Task: estimate the DFT-r2SCAN result for Sc3Zn4Al2(001) (space group C2/m, monoclinic) (14.5 Å thin film).
Answer: work function φ 3.79 eV

Task: estimate the r2SCAN+SOC result for S on the P site (next to 1 B) in InAlBP3 (space group P3m1, trigonal) (site fraction 1/27).
Answer: energy of substitution 0.20 eV

Q: What does DFT-HSE06 give for the (110) surface of InAlS2 (space group C2/m) (5.1 Å film) (remark: doubtful: it includes the strain energy of another functional's geometry)?
A: The surface energy per unit area is 0.15 J m⁻².

Q: What does SevenNet-0+D3(BJ) (machine-learned potential) give for a neutral missing O atom (next to 1 Al and 2 Nb) in AlNbO4 (aluminium niobate) (space group P21212, orthorhombic) (24-atom supercell, referenced to the pure elements)?
A: The E_form is 5.11 eV.